DFT results

At the LC-ωPBE-D3(BJ)/SMD//B3LYP-D4 level, the cleavage of the Si–Ge bond by aqueous NH$_2$O⁻ in the Si(GeH$_3$)$_3$-GeH$_3$ cluster model of SiGe (associative attack at 1 molar etchant, with 3 more water molecules included explicitly) (remark: this method missed its lab check) shows a Gibbs energy of the reactant complex relative to the separated reactants (25 °C) of 24.8 kJ/mol, a Gibbs energy of the first transition state relative to the separated reactants (Si-O forms, 25 °C) of 42.6 kJ/mol, a Gibbs energy of the first intermediate relative to the separated reactants (adduct, 25 °C) of 18.4 kJ/mol, a Gibbs energy of the second intermediate relative to the separated reactants (with the bond broken and a new group on the center, 25 °C) of 56.2 kJ/mol, a Gibbs energy of the third transition state relative to the separated reactants (H transfer, 25 °C) of 88.1 kJ/mol and a Gibbs energy of the product complex relative to the separated reactants (25 °C) of -14.8 kJ/mol.